First-principles data

Calculations on Au2ZnSiSe4 (No. 82) with MACE-MPA-0 (machine-learned potential) yield a mean atomic volume of 24.5 Å³/atom.
With PET-MAD-S 1.6 (machine-learned potential), we obtain for K2SnSTe2 (No. 156) a mean atomic volume of 32.9 Å³/atom.